Calculated properties

Within r2SCAN+rVV10, wurtzite-structure GaN containing 16.7 at.% beryllium and 16.7 at.% zirconium relative to total cations (stress-free, one quasi-random Ga32Be8Zr8N48 cell) is found to have a mean interatomic distance from Be to its bonded neighbors of 1.815 Å.